Computed values

DFT (PBEsol) predicts that Ga5Al2As4Sb3 (space group R3m) (-1% biaxial strain in the (10-10) plane) has an energy relative to the unstrained cell of 1.822 meV/atom and a mean in-plane stress, positive in tension of -1.214 GPa.

r2SCAN meta-GGA gives Zn2SnGeN4 (space group I-4) (+1% uniaxial strain along [001], other dimensions held) an energy relative to the unstrained cell of 0.921 meV/atom and a uniaxial stress, positive in tension of 2.373 GPa.

DFT-LDA predicts that rhombohedral Bi2Te3 (space group R-3m) (-3.6% uniaxial strain along [1-100]) has an energy relative to the unstrained cell of 6.772 meV/atom and a uniaxial stress, positive in tension of -1.789 GPa.

N12 gives In<sub>3</sub>Al<sub>2</sub>Sb<sub>2</sub>As<sub>3</sub> (space group R3m, #160) (+2% uniaxial deformation along [1-100]) an energy relative to the unstrained cell of 2.109 meV/atom and a uniaxial stress, positive in tension of 1.349 GPa.

PET-MAD-S 1.6+D3(BJ) (machine-learned potential) gives FrK4Br5 (space group Immm) (+2.4% uniaxial strain along [010]) an energy relative to the unstrained cell of 2.345 meV/atom and a uniaxial stress, positive in tension of 0.752 GPa.

CHGNet 0.3.0 (machine-learned potential) gives bct Si (space group I4/mmm, #139) (+1.5% uniaxial deformation along [001]) an energy relative to the unstrained cell of 1.553 meV/atom and a uniaxial stress, positive in tension of 1.380 GPa.

DFT (PBEsol) predicts that wurtzite BP (+1% isotropic strain within the (10-10) plane) has an energy relative to the unstrained cell of 3.177 meV/atom and a mean in-plane stress, positive in tension of 4.385 GPa.

CHGNet 0.3.0 (machine-learned potential) predicts that AgAlSe2 (space group P3m1) (+0.75% uniaxial strain along [1-100]) has an energy relative to the unstrained cell of 0.138 meV/atom and a uniaxial stress, positive in tension of 0.326 GPa.

DFT-LDA gives Cu<sub>2</sub>CdGeSe<sub>3</sub>Te (space group Cm, #8) (+1% uniaxial deformation along [010]) an energy relative to the unstrained cell of 0.489 meV/atom and a uniaxial stress, positive in tension of 0.643 GPa.

MS-B86bl predicts that ThOsH<sub>6</sub> (space group R-3m, #166) (+3% isotropic strain within the (10-10) plane) has an energy relative to the unstrained cell of 8.855 meV/atom and a mean in-plane stress, positive in tension of 5.524 GPa.

MACE-MPA-0 (machine-learned potential) predicts that BaAgGa<sub>3</sub> (space group I4mm, #107) (biaxially strained by +2.4% in the (001) plane, cell otherwise fixed) has an energy relative to the unstrained cell of 7.180 meV/atom and a mean in-plane stress, positive in tension of 1.910 GPa.

DFT-LDA gives Rb<sub>2</sub>PdH<sub>6</sub> (space group Fm-3m, #225) (+1.6% uniaxial deformation along [110]) an energy relative to the unstrained cell of 0.186 meV/atom and a uniaxial stress, positive in tension of 0.330 GPa.

Stillinger-Weber (force field) predicts that zinc-blende CdS (-1% uniaxial deformation along [001]) has an energy relative to the unstrained cell of 0.689 meV/atom and a uniaxial stress, positive in tension of -0.887 GPa.

PET-OMAD-S (machine-learned potential) predicts that zinc-blende GaN (biaxially strained by +2.4% in the (110) plane, cell otherwise fixed) has an energy relative to the unstrained cell of 17.06 meV/atom and a mean in-plane stress, positive in tension of 9.480 GPa.

MEAM (force field) predicts that D022 VPd3 (space group I4/mmm) (+4.5% shear strain between [100] and [001]) has an energy relative to the unstrained cell of 9.263 meV/atom and a shear stress of 4.582 GPa.

MACE-MPA-0 (machine-learned potential) gives Sc<sub>2</sub>ZnSnO<sub>6</sub> (space group R3, #146) (+2% uniaxial deformation along [0001]) an energy relative to the unstrained cell of 2.447 meV/atom and a uniaxial stress, positive in tension of 3.186 GPa.

r2SCAN meta-GGA predicts that ScAlN<sub>2</sub> (space group R-3m, #166) (+2% isotropic strain within the (0001) plane) has an energy relative to the unstrained cell of 13.45 meV/atom and a mean in-plane stress, positive in tension of 10.87 GPa.

MEAM (force field) gives Cu (+1% uniaxial deformation along [001]) an energy relative to the unstrained cell of 0.268 meV/atom and a uniaxial stress, positive in tension of 0.741 GPa.

DFT (PBEsol) gives Sn<sub>2</sub>Ge<sub>2</sub>STe<sub>3</sub> (space group R3m, #160) (biaxially strained by +3% in the (0001) plane, cell otherwise fixed) an energy relative to the unstrained cell of 16.31 meV/atom and a mean in-plane stress, positive in tension of 3.054 GPa.

r2SCAN meta-GGA predicts that NaYSeTe (space group I2<sub>1</sub>2<sub>1</sub>2<sub>1</sub>, #24) (biaxially strained by +1.6% in the (001) plane, cell otherwise fixed) has an energy relative to the unstrained cell of 3.932 meV/atom and a mean in-plane stress, positive in tension of 1.114 GPa.

HSE06 hybrid DFT predicts that In<sub>2</sub>Ga<sub>3</sub>As<sub>4</sub>Sb (space group R3m, #160) (-2% isotropic strain within the (0001) plane) has an energy relative to the unstrained cell of 8.786 meV/atom and a mean in-plane stress, positive in tension of -2.754 GPa.

OFR2 gives ScTaO<sub>4</sub> (space group I-4m2, #119) (-1.5% uniaxial deformation along [001]) an energy relative to the unstrained cell of 1.354 meV/atom and a uniaxial stress, positive in tension of -1.982 GPa.

SCAN predicts that GaAlAs<sub>2</sub> (space group P3m1, #156) (+1.5% isotropic strain within the (0001) plane) has an energy relative to the unstrained cell of 5.443 meV/atom and a mean in-plane stress, positive in tension of 2.535 GPa.

PET-MAD-S 1.6 (machine-learned potential) gives MoSi2-type Zr2Pd (space group I4/mmm) (+3% shear strain between [110] and [001]) an energy relative to the unstrained cell of 3.221 meV/atom and a shear stress of 1.661 GPa.

PBEsol+D3 gives MgHg<sub>4</sub>STe<sub>4</sub> (space group Imm2, #44) (-3% uniaxial deformation along [001]) an energy relative to the unstrained cell of 1.159 meV/atom and a uniaxial stress, positive in tension of -0.396 GPa.

r2SCAN meta-GGA predicts that Y<sub>2</sub>ScInN<sub>4</sub> (space group Pmm2, #25) (-1.2% uniaxial deformation along [001]) has an energy relative to the unstrained cell of 1.984 meV/atom and a uniaxial stress, positive in tension of -3.840 GPa.

SevenNet-l3i5 (machine-learned potential) gives V<sub>3</sub>GaO<sub>8</sub> (space group Cm, #8) (-3.6% uniaxial deformation along [010]) an energy relative to the unstrained cell of 18.05 meV/atom and a uniaxial stress, positive in tension of -4.380 GPa.

r2SCAN meta-GGA gives AlB<sub>2</sub>P<sub>2</sub>As (space group Imm2, #44) (+1% isotropic strain within the (100) plane) an energy relative to the unstrained cell of 2.823 meV/atom and a mean in-plane stress, positive in tension of 3.061 GPa.

PET-OMat-S (machine-learned potential) gives BaCaMgTe<sub>3</sub> (space group Cmcm, #63) (+1.5% isotropic strain within the (100) plane) an energy relative to the unstrained cell of 1.811 meV/atom and a mean in-plane stress, positive in tension of 0.530 GPa.

MACE-MPA-0 (machine-learned potential) gives Cd<sub>4</sub>SnGeO<sub>8</sub> (space group C2/m, #12) (+1.5% isotropic strain within the (010) plane) an energy relative to the unstrained cell of 3.701 meV/atom and a mean in-plane stress, positive in tension of 2.848 GPa.

PET-OMAD-S (machine-learned potential) predicts that Sc<sub>2</sub>CuAgSn<sub>2</sub>S<sub>6</sub> (space group Cm, #8) (+2% uniaxial deformation along [100]) has an energy relative to the unstrained cell of 1.053 meV/atom and a uniaxial stress, positive in tension of 0.840 GPa.

DFT-LDA predicts that stannite ZnCu2GeS4 (-1.5% biaxial strain in the (001) plane) has an energy relative to the unstrained cell of 2.811 meV/atom and a mean in-plane stress, positive in tension of -1.717 GPa.